DFT results

| crystal | case | theory | new Al-N bond length in the product [Å] |
|---|---|---|---|
| β-Si<sub>3</sub>N<sub>4</sub>(0001) surface with 6.0 NH<sub>2</sub>/nm² and 6.0 NH/nm² | reaction N-H* + AlMe2Cl → N-AlMe2* + HCl (first ligand exchange), 1.50 nm² cell | r2SCAN+rVV10 | 1.88 |